Simulation summary

Q: What does r²SCAN give for La2MnAlSe6 (Fm-3m)?
A: The average DOS within approximately ±0.2 eV of the Fermi level is 0.221 states/eV per atom, the spin polarization near the Fermi level is 75.60 % and the largest local magnetic moment (spin contribution) is 3.829 μB.

Task: estimate the r²SCAN+rVV10 result for B11 TiAu (P4/nmm) (+1.5% biaxial strain in the (110) plane).
Answer: average DOS within approximately ±0.2 eV of the Fermi level 0.504 states/eV per atom and average electron speed at the Fermi level 4.201 10⁵ m/s

Q: What does PBEsol give for ZrPd5Zn (P4/mmm)?
A: The average DOS within approximately ±0.2 eV of the Fermi level is 0.535 states/eV per atom, the isotropic shear modulus μ (Hill approximation) is 61.95 GPa, the Young's modulus E in the Hill approximation is 164.8 GPa, the c11 is 230.2 GPa, the c12 is 119.9 GPa and the c13 is 138.8 GPa.

Q: What does PBEsol+U give for rutile VO2?
A: The average DOS within approximately ±0.2 eV of the Fermi level is 0.550 states/eV per atom, the spin polarization near the Fermi level is 100 % and the largest local magnetic moment (spin contribution) is 1.169 μB.

Task: estimate the PBEsol+SOC result for Ba2SrFeO6 (Fm-3m).
Answer: average DOS within approximately ±0.2 eV of the Fermi level 0.466 states/eV per atom, largest local magnetic moment (spin contribution) 2.283 μB and largest absolute orbital contribution to an atom's magnetic moment 0.004 μB

Q: What does r²SCAN give for LaNiAl (P-62m) (+0.8% biaxial strain in the (0001) plane)?
A: The average DOS within approximately ±0.2 eV of the Fermi level is 0.712 states/eV per atom, the E_strain is 0.738 meV atom⁻¹ and the mean in-plane normal stress in the tension-positive convention is 0.559 GPa.

Task: estimate the HISS result for ZrNbSe2Te2 (P3m1).
Answer: average DOS within approximately ±0.2 eV of the Fermi level 0.434 states/eV per atom

Experimentally, MnCo2Si (Fm-3m) has an ordered moment of 3.57 μB (Heusler, for Mn).
Task: estimate the WC result for Heusler MnCo2Si (Fm-3m).
Answer: average DOS within approximately ±0.2 eV of the Fermi level 0.301 states/eV per atom, average electron speed at the Fermi level 5.147 10⁵ m/s, spin polarization near the Fermi level 98.93 % and largest local magnetic moment (spin contribution) 2.855 μB

Task: estimate the HISS result for CaIn2Sb (P4/mmm) (at 3 GPa).
Answer: average DOS within approximately ±0.2 eV of the Fermi level 0.405 states/eV per atom

Q: What does WC give for ZrPt6Ag (P4/mmm) (+2.4% biaxial strain in the (001) plane)?
A: The average DOS within approximately ±0.2 eV of the Fermi level is 0.943 states/eV per atom.

Q: What does vdW-DF give for La4Si2O (I4/mmm)?
A: The average DOS within approximately ±0.2 eV of the Fermi level is 1.007 states/eV per atom.

Task: estimate the v2-sregTM result for NbAu (P4/mmm) (+1% biaxial strain in the (001) plane).
Answer: average DOS within approximately ±0.2 eV of the Fermi level 0.810 states/eV per atom and average electron speed at the Fermi level 5.294 10⁵ m/s

Q: What does rev-vdW-DF2 give for Sn3S3Se2Te (P3m1) (remark: doubtful: the average over energy may be far from the value at the Fermi level itself, and can even change the other way)?
A: The average DOS within approximately ±0.2 eV of the Fermi level is 0.193 states/eV per atom.

In the lab, unstrained MnTe2 (cubic, Pa-3) shows an ordered moment of 5 μB (for Mn, 4.2 K).
Q: What does LDA give for MnTe2 (Cmce) (-0.8% biaxial strain in the (001) plane)?
A: The average DOS within approximately ±0.2 eV of the Fermi level is 0.675 states/eV per atom, the spin polarization near the Fermi level is -42.48 %, the largest local magnetic moment (spin contribution) is 2.245 μB, the E_strain is 0.774 meV atom⁻¹ and the mean in-plane normal stress in the tension-positive convention is -0.612 GPa.

Q: What does AM05 give for Ru2Pt7 (P-31m)?
A: The average DOS within approximately ±0.2 eV of the Fermi level is 1.450 states/eV per atom.

Q: What does r²SCAN+D3(BJ) give for CuIrI6 (C2/m)?
A: The average DOS within approximately ±0.2 eV of the Fermi level is 0.690 states/eV per atom.

Q: What does PBEsol give for NbIr2Cu3Al2 (P3m1)?
A: The average DOS within approximately ±0.2 eV of the Fermi level is 0.530 states/eV per atom.

Q: What does N12 give for Co2Pt6Ni (Fmmm)?
A: The average DOS within approximately ±0.2 eV of the Fermi level is 1.054 states/eV per atom, the spin polarization near the Fermi level is -53.22 % and the largest local magnetic moment (spin contribution) is 1.892 μB.

Task: estimate the HSE06 result for V3Al (Cmcm).
Answer: average DOS within approximately ±0.2 eV of the Fermi level 0.261 states/eV per atom, isotropic shear modulus μ (Hill approximation) 81.81 GPa, Young's modulus E in the Hill approximation 212.9 GPa, ν_VRH 0.301, longitudinal acoustic velocity (polycrystalline average) 7.221 km/s and shear sound speed (polycrystalline) 3.851 km/s

Task: estimate the optB88-vdW result for V3Pb (Cmcm).
Answer: average DOS within approximately ±0.2 eV of the Fermi level 0.869 states/eV per atom

Task: estimate the rVV10 result for HfTe (P4/nmm).
Answer: average DOS within approximately ±0.2 eV of the Fermi level 0.710 states/eV per atom and average electron speed at the Fermi level 2.992 10⁵ m/s

Task: estimate the r²SCAN result for Ti2Cu3 (P4/nmm) (+3.38% shear strain between [100] and [001]).
Answer: average DOS within approximately ±0.2 eV of the Fermi level 0.341 states/eV per atom, spin polarization near the Fermi level -0.71 %, largest local magnetic moment (spin contribution) 0.363 μB, E_strain 4.129 meV atom⁻¹ and τ 2.859 GPa

Q: What does LDA give for ordered AgSbSe0.5S2.5 (Cm) (at 6 GPa)?
A: The average DOS within approximately ±0.2 eV of the Fermi level is 0.520 states/eV per atom.

Task: estimate the r²SCAN+rVV10 result for WAsBi (I4/mmm) (on the lattice of WSbBi).
Answer: average DOS within approximately ±0.2 eV of the Fermi level 0.660 states/eV per atom